Computed values

[r2SCAN] sigma-5 (310)[001] symmetric tilt grain boundary in fcc Cu with O impurity, solute replacing Cu at 0.9 Å from the GB plane, coverage of 1 atom per 0.81 nm² (remark: this method missed its lab check; the solute relaxes over 1 Å off that site): impurity segregation energy, bulk Cu interstitial site as zero (negative = exothermic segregation) = -0.86 eV